DFT results

PBEsol gives YAgSb2 (space group P4/nmm) a density of electronic states g(E) within roughly 0.2 eV on either side of the Fermi level of 0.280 states/eV per atom. PBEsol gives W4Mo3 (space group Fmmm) (+0.5% biaxial strain in the (001) plane) a density of electronic states g(E) within roughly 0.2 eV on either side of the Fermi level of 0.533 states/eV per atom, an E_strain of 1.144 meV atom⁻¹ and an avg. in-plane stress (+ = tension) of 2.577 GPa. PBE+D3(BJ) gives In2SbAsSeTe5 (space group Pm) (-2% biaxial strain in the (001) plane) (remark: doubtful) a density of electronic states g(E) within roughly 0.2 eV on either side of the Fermi level of 0.242 states/eV per atom. PBEsol gives CoFe (space group Imma) (+1.6% biaxial strain in the (001) plane) a density of electronic states g(E) within roughly 0.2 eV on either side of the Fermi level of 0.726 states/eV per atom, an average vF of 3.688 10⁵ m/s, a spin polarisation of the electronic states near the Fermi level of -59.52 %, a maximum site-projected spin moment of 2.620 μ_B, an E_strain of 7.133 meV atom⁻¹ and an avg. in-plane stress (+ = tension) of 6.448 GPa. When unstrained CoFe (ordered CsCl type, Pm-3m) is measured, the ordered moment is 3.05 μB (for Fe, approximate).